Calculated properties

Calculations on Sr3AsCl3 (space group Pm-3m) with GGA-PBE yield a net magnetic moment of 0.00 μB/atom. With r²SCAN, we obtain for Y3Pt2HgIn3 intermetallic (space group P-62m) a volume of 22.5 Å³/atom. Calculations on LiCuGe (lithium copper germanide) (space group Cmcm) with GGA-PBEsol yield a net magnetic moment of 0.00 μB/atom. Calculations on K6MgSi8 (potassium magnesium silicide) (space group Pa-3) with r²SCAN yield a volume of 33.8 Å³/atom. With r²SCAN, we obtain for KCo3Se6 (space group Cm) a density of 4.69 g/cm³, a cohesive energy of 3.52 eV/atom and a states at Fermi level of 0.477 per eV per atom. With r²SCAN+rVV10, we obtain for Pb5Hg2Br10 (lead mercury bromide) (space group Amm2) a density of 7.13 g/cm³, an energy above competing phases of 44 meV/atom and a cohesive energy of 2.76 eV/atom. With HSE, we obtain for KXeTeF7 (space group Cmcm) a calculated least direct gap of 3.83 eV. Calculations on LiNiTaO4 (lithium nickel tantalum oxide) (space group Imma) with r²SCAN+U yield a largest atomic moment of 1.68 μB, a magnetisation of 0.00 T and a lead of parallel spins over the best other order of -5 meV per magnetic atom. Calculations on TlAsO3 (space group P-31c) with r²SCAN+rVV10 yield a bulk modulus of 43 GPa. With HSE, we obtain for BiCuOS (space group P4/nmm) a calculated least direct gap of 1.58 eV, a density of 8.31 g/cm³ and an energy above competing phases of -38 meV/atom. When BiCuOS (P4/nmm) is measured, the band gap is 1.07 eV (approximate). Calculations on HfWC2 (hafnium tungsten carbide) (space group P6_3/mmc) with r²SCAN yield a density of 14.35 g/cm³, a cohesive energy of 8.00 eV/atom and a states at Fermi level of 0.025 per eV per atom. Calculations on CuAlTe2 (space group I-42d) with HSEsol yield a net magnetic moment of 0.00 μB/atom.